NbTiSi in I4/mmm was studied in PET-MAD-S 1.6 (machine-learned potential), where its compression modulus equals 161 GPa.